{"compound": "Mn2FeB2", "space_group": "Cmmm", "method": "vdW-DF-cx", "remark": "doubtful: it includes the strain energy of another functional's geometry", "heat of formation [eV atom⁻¹]": -0.39}
{"compound": "CsRb2InBrCl3", "space_group": "#6", "method": "PET-OMat-S (machine-learned potential)", "heat of formation [eV atom⁻¹]": -1.75}
{"compound": "TiAgAl2", "space_group": "#123", "method": "MS2", "remark": "doubtful: it includes the strain energy of another functional's geometry", "heat of formation [eV atom⁻¹]": -0.30}
{"compound": "Sc5N4", "space_group": "#166", "method": "vdW-DF3-opt2", "heat of formation [eV atom⁻¹]": -1.97}
{"compound": "LuScGa4S8", "space_group": "#12", "method": "r2SCAN", "heat of formation [eV atom⁻¹]": -1.18}
{"compound": "ZrW2S2Se4", "space_group": "#5", "method": "rVV10", "heat of formation [eV atom⁻¹]": -0.69}
{"compound": "SrGa2Ge2", "space_group": "P-3m1", "method": "r2SCAN+D3(BJ)", "remark": "doubtful: it includes the strain energy of another functional's geometry", "heat of formation [eV atom⁻¹]": -0.40}
{"compound": "Cs2PtCl2Br2", "space_group": "#25", "method": "PBEsol", "heat of formation [eV atom⁻¹]": -1.36}
{"compound": "LaSc2Zn", "space_group": "P4/mmm", "method": "PBEsol", "heat of formation [eV atom⁻¹]": -0.14}
{"compound": "MgAuAs", "space_group": "#186", "method": "r2SCAN-L", "heat of formation [eV atom⁻¹]": -0.31}
{"compound": "Ni4AgSb", "space_group": "#12", "method": "r2SCAN+rVV10", "heat of formation [eV atom⁻¹]": 0.10}
{"compound": "SrPdPt3Ag", "space_group": "#160", "method": "r2SCAN", "heat of formation [eV atom⁻¹]": -0.50}
{"compound": "Mo4AlSiN2", "space_group": "#187", "method": "PET-MAD-S 1.6 (machine-learned potential)", "heat of formation [eV atom⁻¹]": -0.34}
{"compound": "Ba2ZnCuP2", "space_group": "#187", "method": "r2SCAN", "heat of formation [eV atom⁻¹]": -0.85}
{"compound": "Rb2HfIBr5", "space_group": "#107", "method": "LDA", "remark": "doubtful: it includes the strain energy of another functional's geometry", "heat of formation [eV atom⁻¹]": -1.84}
{"compound": "Ba2HfZrN4", "space_group": "#82", "method": "optB88-vdW", "heat of formation [eV atom⁻¹]": -1.55}
{"compound": "AgCu2AlO4", "space_group": "#121", "method": "PBEsol", "heat of formation [eV atom⁻¹]": -1.10}
{"compound": "GeSi7C8", "space_group": "#160", "method": "LDA", "heat of formation [eV atom⁻¹]": -0.19}
{"compound": "CaAg2SiSe2S2", "space_group": "C2", "method": "PBEsol", "heat of formation [eV atom⁻¹]": -0.75}
{"compound": "MgRu2B2", "space_group": "#127", "method": "MACE-MPA-0 (machine-learned potential)", "heat of formation [eV atom⁻¹]": -0.30}
{"compound": "InGaS3", "space_group": "#36", "method": "r2SCAN+D3(BJ)+SOC", "heat of formation [eV atom⁻¹]": -0.88}
{"compound": "Y3Ru2Zn", "space_group": "P4/mmm", "method": "PET-OMat-S (machine-learned potential)", "heat of formation [eV atom⁻¹]": -0.36}
{"compound": "Ba2ZrSnO6", "space_group": "#123", "method": "r2SCAN", "heat of formation [eV atom⁻¹]": -3.09}
{"compound": "InAl4BP6", "space_group": "P3m1", "method": "LDA+SOC", "remark": "doubtful: it includes the strain energy of another functional's geometry", "heat of formation [eV atom⁻¹]": -0.33}
{"compound": "YScPd2", "space_group": "#225", "method": "LDA", "heat of formation [eV atom⁻¹]": -0.88}
{"compound": "Ni2In-type barium difluoride", "method": "RPA@r2SCAN", "heat of formation [eV atom⁻¹]": -4.03, "observed": "BaF2 (Fm-3m): formation enthalpy = -1207.1 kJ/mol (298 K)"}
{"compound": "LaAuZn2Sn", "space_group": "#107", "method": "r2SCAN", "heat of formation [eV atom⁻¹]": -0.59}
{"compound": "InAl2S3", "space_group": "#12", "method": "HSE06+D3(BJ)", "heat of formation [eV atom⁻¹]": -0.89}
{"compound": "CaLaAgGa", "space_group": "F-43m", "method": "rSCAN", "remark": "doubtful: it includes the strain energy of another functional's geometry", "heat of formation [eV atom⁻¹]": -0.46}
{"compound": "Cd3Mg2S3Se2", "space_group": "R3m", "method": "PET-OMat-S (machine-learned potential)", "heat of formation [eV atom⁻¹]": -0.90}
{"compound": "K4Ta3NbO12", "space_group": "#229", "method": "r2SCAN+D3(BJ)", "heat of formation [eV atom⁻¹]": -2.92}
{"compound": "YSbOS2", "space_group": "#129", "method": "r2SCAN+D3(BJ)", "heat of formation [eV atom⁻¹]": -1.96}